{"compound": "LuCuO₃", "space_group": "R3c", "method": "r2SCAN+U", "modulus of elasticity in shear [GPa]": 66, "E [GPa]": 172}
{"compound": "W₁₀O₃N₁₅", "space_group": "Cm", "method": "HSE06", "computed minimum direct band gap [eV]": 0.93, "volumetric mass density [g cm⁻³]": 12.15, "E_compound − E_competing phases [meV atom⁻¹]": 56}